Computed values

We ran harmonic transition-state theory on RPBE//rev-vdW-DF2 on the Ni(CH$_2$CHCH$_2$)$_2$* fragmentation step giving Ni(CH$_2$CHCH$_2$)* + CH$_2$CHCH$_2$* on a NiAl(110) slab with an Al/Ni mixed termination (remark: the reactant is unbound in this method, so this means little) and found that its log10 of the forward rate constant in s⁻¹ (200 °C) is 13.0, its log10 of the forward rate constant in s⁻¹ (300 °C) is 13.1 and its log10 of the forward rate constant in s⁻¹ (400 °C) is 13.1.

We ran harmonic transition-state theory on RPBE//rev-vdW-DF2 on hfac loss from SiOC(CF$_3$)(CHC(CF$_3$)(O))* to give Si* and hfac* on Cu(111) (hfac: hexafluoroacetylacetonate) (remark: only an estimate, as no saddle converged) and found that its log10 of the forward rate constant in s⁻¹ (200 °C) is 13.0, its log10 of the forward rate constant in s⁻¹ (300 °C) is 13.1, its log10 of the forward rate constant in s⁻¹ (400 °C) is 13.1 and its log10 of the backward rate constant in s⁻¹ (300 °C, per site at unit coverages) is 12.0.

We ran harmonic transition-state theory on RPBE//rev-vdW-DF2 on the reaction SiBr3N(CH3)2* → SiBr2N(CH3)2* + Br* on Si-terminated hexagonal MoSi2(10-11) (remark: the saddle is mainly another motion than the bond's breaking; the reactant is unbound in this method, so this means little) and found that its log10 of the forward rate constant in s⁻¹ (200 °C) is 1.3, its log10 of the forward rate constant in s⁻¹ (300 °C) is 3.0 and its log10 of the forward rate constant in s⁻¹ (400 °C) is 4.3.

We ran harmonic transition-state theory on rev-vdW-DF2 on the reaction NH3* → NH2* + H* on Ru(0001) precovered with 1.3 chd per nm² (1.59 nm² cell, chd: 1,3-cyclohexadiene) (remark: this method missed its lab check on clean surfaces' barriers; the search may have missed a lower arrangement of the layer) and found that its log10 of the forward rate constant in s⁻¹ (200 °C) is 2.6, its log10 of the forward rate constant in s⁻¹ (300 °C) is 4.4, its log10 of the forward rate constant in s⁻¹ (400 °C) is 5.7 and its log10 of the backward rate constant in s⁻¹ (300 °C, per site at unit coverages) is 2.1.

We ran harmonic transition-state theory on rev-vdW-DF2 on MoO$_2$(C$_2$H$_5$)I* → MoO$_2$I* + C$_2$H$_5$* on Mo(110) (remark: this method missed its lab check on barriers) and found that its log10 of the forward rate constant in s⁻¹ (200 °C) is 8.1, its log10 of the forward rate constant in s⁻¹ (300 °C) is 8.9 and its log10 of the forward rate constant in s⁻¹ (400 °C) is 9.5.

When the reaction Rh(cod)* → Rh(cyclo[CCH2CH2CHCHCH2CH2CH])* + H* on Rh(211) (cod: 1,5-cyclooctadiene) is calculated with harmonic transition-state theory on r2SCAN+rVV10//rev-vdW-DF2 (remark: the same calculation in rev-vdW-DF2 missed its lab check on barriers; the slab's lower magnetic state isn't used), the log10 of the forward rate constant in s⁻¹ (200 °C) is 11.6, the log10 of the forward rate constant in s⁻¹ (300 °C) is 11.8, the log10 of the forward rate constant in s⁻¹ (400 °C) is 11.9 and the log10 of the backward rate constant in s⁻¹ (300 °C, per site at unit coverages) is 8.6.

When the reaction (CH3)3CN* → CH3C(CH2)(CH3)N* + H* on Si-terminated tetragonal WSi2(112) is calculated with harmonic transition-state theory on r2SCAN+rVV10//rev-vdW-DF2 (remark: the same calculation in rev-vdW-DF2 missed its lab check on barriers), the log10 of the forward rate constant in s⁻¹ (200 °C) is -1.8, the log10 of the forward rate constant in s⁻¹ (300 °C) is 0.8, the log10 of the forward rate constant in s⁻¹ (400 °C) is 2.7 and the log10 of the backward rate constant in s⁻¹ (300 °C, per site at unit coverages) is -5.3.

We ran harmonic transition-state theory on rev-vdW-DF2 on the reaction N(CH3)2* → CH3NCH2* + H* on N-terminated ε-TaN(10-11) (remark: this method missed its lab check on barriers) and found that its log10 of the forward rate constant in s⁻¹ (200 °C) is 3.9, its log10 of the forward rate constant in s⁻¹ (300 °C) is 5.5, its log10 of the forward rate constant in s⁻¹ (400 °C) is 6.5 and its log10 of the backward rate constant in s⁻¹ (300 °C, per site at unit coverages) is -4.8.

We ran harmonic transition-state theory on rev-vdW-DF2 on the decomposition of adsorbed Mo(NH)Br to adsorbed MoBr and NH over the Mo/N-terminated (001) surface of β-Mo$_2$N (remark: this method missed its lab check on barriers; the surface itself rearranges; a much lower path may exist) and found that its log10 of the forward rate constant in s⁻¹ (200 °C) is -0.7, its log10 of the forward rate constant in s⁻¹ (300 °C) is 1.6, its log10 of the forward rate constant in s⁻¹ (400 °C) is 3.3 and its log10 of the backward rate constant in s⁻¹ (300 °C, per site at unit coverages) is 6.0.

We ran harmonic transition-state theory on r2SCAN+rVV10//rev-vdW-DF2 on SiBr$_4$* → SiBr$_3$* + Br* on Si-terminated TiSi(210) (b < c < a) (remark: the same calculation in rev-vdW-DF2 missed its lab check on barriers; the saddle is mainly another motion than the bond's breaking) and found that its log10 of the forward rate constant in s⁻¹ (200 °C) is 10.4, its log10 of the forward rate constant in s⁻¹ (300 °C) is 10.7, its log10 of the forward rate constant in s⁻¹ (400 °C) is 11.0, its log10 of the backward rate constant in s⁻¹ (300 °C, per site at unit coverages) is -6.5 and its log10 of the reaction probability per collision from the gas (300 °C) is -0.1.

We ran harmonic transition-state theory on rev-vdW-DF2 on CH$_3$NH_ads → CH$_2$NH_ads + H_ads on silicon-terminated TaSi$_2$(10$\bar{1}$2) (remark: this method missed its lab check on barriers) and found that its log10 of the forward rate constant in s⁻¹ (200 °C) is -2.5, its log10 of the forward rate constant in s⁻¹ (300 °C) is 0.1 and its log10 of the forward rate constant in s⁻¹ (400 °C) is 2.0.

We ran harmonic transition-state theory on optB88-vdW//rev-vdW-DF2 on the reaction SiFN(CH3)2* → N(CH3)2* + SiF* on Si-terminated C54-TiSi2(111) (remark: the same calculation in rev-vdW-DF2 missed its lab check on barriers) and found that its log10 of the forward rate constant in s⁻¹ (200 °C) is 6.7, its log10 of the forward rate constant in s⁻¹ (300 °C) is 7.8 and its log10 of the forward rate constant in s⁻¹ (400 °C) is 8.5.

When the dissociation of adsorbed SiH$_2$Cl to adsorbed SiHCl and H on Sc/Si-terminated ScSi(010) (unit cell with c < a < b) is calculated with harmonic transition-state theory on RPBE//rev-vdW-DF2 (remark: no saddle, as the path falls straight to the products), the log10 of the forward rate constant in s⁻¹ (200 °C) is 9.7, the log10 of the forward rate constant in s⁻¹ (300 °C) is 10.1, the log10 of the forward rate constant in s⁻¹ (400 °C) is 10.3 and the log10 of the backward rate constant in s⁻¹ (300 °C, per site at unit coverages) is 9.6.

We ran harmonic transition-state theory on RPBE//rev-vdW-DF2 on the reaction CH3OH* + F* → CH3O* + HF* on Ir(111) precovered with 11.6 F per nm² (1.03 nm² cell) (remark: only an estimate, as no saddle converged; may be too fast, as any rise to the separated fragments isn't counted) and found that its log10 of the forward rate constant in s⁻¹ (200 °C, per site at unit coverages) is 7.9, its log10 of the forward rate constant in s⁻¹ (300 °C, per site at unit coverages) is 8.8 and its log10 of the forward rate constant in s⁻¹ (400 °C, per site at unit coverages) is 9.5.

When HCHO_ads → HCO_ads + H_ads on aluminum-terminated RuAl(100) is calculated with harmonic transition-state theory on RPBE//rev-vdW-DF2, the log10 of the forward rate constant in s⁻¹ (200 °C) is 4.9, the log10 of the forward rate constant in s⁻¹ (300 °C) is 6.2, the log10 of the forward rate constant in s⁻¹ (400 °C) is 7.2, the log10 of the backward rate constant in s⁻¹ (300 °C, per site at unit coverages) is 11.9 and the log10 of the reaction probability per collision from the gas (300 °C) is 0.0.

We ran harmonic transition-state theory on RPBE//rev-vdW-DF2 on the reaction Al(C2H5)Cl2* → Al(C2H5)Cl* + Cl* on Al/Ir-terminated IrAl(110) and found that its log10 of the forward rate constant in s⁻¹ (200 °C) is 9.2, its log10 of the forward rate constant in s⁻¹ (300 °C) is 9.9, its log10 of the forward rate constant in s⁻¹ (400 °C) is 10.3, its log10 of the backward rate constant in s⁻¹ (300 °C, per site at unit coverages) is 9.9 and its log10 of the reaction probability per collision from the gas (300 °C) is -0.7.